According to HSE, a neutral zirconium antisite on the hafnium site (Zr_Hf) (next to 3 C and 3 N) in Zr3Hf3CN3 [Cm] (30-atom cell, μi = μi(pure element)) (remark: doubtful: it includes the strain energy of another functional's geometry) has a formation energy of -0.02 eV.
According to HISS, the Ga4InAs2Sb3(100) surface [I-4m2] (4.3 Å thin film) (remark: doubtful: it includes the strain energy of another functional's geometry) has a surface energy per unit area of 0.47 J/m2.